Crystal	Space group	Theory	ΔH_f [eV per atom]	lab value
CeNiF₆	R3̄, #148	r2SCAN+U	-3.31	-
CdTe	P4/nmm, #129	PBE	-0.34	CdTe (ZnS type, F-43m): formation enthalpy = -24.33 kcal/mol (298 K)